Simulation summary

r²SCAN+D3(BJ)-ATM gives neutral antisite phosphorus on the arsenic sublattice (P(As)) (site 1 of 2) in Y8As4PSe3 (space group R-3m, No. 166) (32-atom cell, chemical potentials of the pure elements) a defect formation enthalpy ΔHf of -0.07 eV.